LaPtNi$_{2}$Pd$_{2}$ (space group Cmmm, No. 65) by r2SCAN+rVV10 -> mean atomic volume 16.5 A^3/atom
Yb$_{2}$O$_{2}$Se (space group P-3m1, No. 164) by DFT (PBEsol) -> median energy of optical transitions 6.856 eV
Ta$_{2}$Pd$_{9}$Ni (space group P4/mmm, No. 123), neutral Ta on the Ni site, 48-atom cell by DFT (PBEsol) -> DOS within ~0.4 eV of E$_{F}$ 0.718 states/eV per atom, spin polarisation of the electronic states near the Fermi level -25.46 %, total magnetization of the cell 1.764 μ_B, highest spin magnetic moment among all atomic sites 0.547 μ_B
Y$_{3}$Ru$_{3}$Zn$_{8}$ (space group C2/m, No. 12) by DFT (r2SCAN) -> DOS within ~0.4 eV of E$_{F}$ 0.567 states/eV per atom
(010) In$_{3}$Al$_{2}$P$_{5}$ surface (space group C2/m, No. 12), 3.7 Å film by r2SCAN+SOC (remark: doubtful: it includes the strain energy of another functional's geometry) -> surface energy per unit area 0.52 J m-2
FeZn$_{2}$ (space group Cmcm, No. 63) by PBEsol+DMFT -> max. long-lived d moment (PM state) 1.843 μ_B, maximum instantaneous local moment of a d shell 2.317 μ_B, QP mass enhancement 4.439
LaSc$_{3}$Al$_{8}$ (space group P3m1, No. 156) by hybrid DFT (HSE06) -> DOS within ~0.4 eV of E$_{F}$ 0.454 states/eV per atom
Mg2CdZnSe4 (space group P3m1), neutral Cd vacancy, 32-atom cell by DFT (r2SCAN) (remark: doubtful) -> total magnetization of the cell 0.305 μ_B, highest spin magnetic moment among all atomic sites 0.102 μ_B
V$_{6}$RhSi (space group Pm-3, No. 200), Ga at the Si position, 1 in 4 by DFT (r2SCAN) -> substitution energy E$_{sub}$ 0.80 eV
FrLiMgTe2 (space group I-4m2), (100) surface, 6.9 Å film by BEEF-vdW (remark: doubtful: it includes the strain energy of another functional's geometry) -> surface energy per unit area 0.46 J m-2
Mg$_{4}$Zn$_{4}$SeTe$_{7}$ (space group Pmm2, No. 25) by B3LYP -> mean atomic volume 31.6 A^3/atom
La6SnSb (space group P4/mmm), neutral Sb vacancy, 32-atom cell by HSE03 -> DOS within ~0.4 eV of E$_{F}$ 1.077 states/eV per atom
La$_{2}$Ni$_{2}$O$_{5}$ (space group C2/c, No. 15), P at the O position (4-fold site), 1 in 20 by DFT (r2SCAN) -> lattice parameter along the a axis 8.738 Å, b lattice parameter 7.300 Å, cell parameter along the c axis 7.371 Å, ⟨d⟩ from the doped site to its 2 NNs 2.081 Å, per-atom volume change ΔV/V$_{0}$ 2.934 %
Pd$_{2}$Ge (space group P31m, No. 157), Ni at the Ge position (site 1 of 2), 1 in 9 by DFT (r2SCAN) -> substitution energy E$_{sub}$ 2.36 eV
triclinic Ag4Ga4TeSSe6 (space group P1) by DFT (PBEsol) (remark: doubtful: the cell and its end members may not have kept one structure) -> energy of mixing ΔE$_{mix}$ (reference states: Ag$_{2}$Ga$_{2}$SSe$_{3}$ and Ag$_{2}$Ga$_{2}$TeSe$_{3}$, both in space group P1) -15.19 meV atom⁻¹
(010) K$_{2}$Ag$_{2}$GeSe$_{4}$ surface (space group Fddd, No. 70), 13.7 Å film by hybrid DFT (HSE06) -> EA 3.45 eV